Crystal  Symmetry  Method  Result
TiNb2O4  Pm  r2SCAN+U  formation energy -2.67 eV per atom
Nb3N4  Pbcn  r2SCAN  net magnetic moment 0.00 μB per atom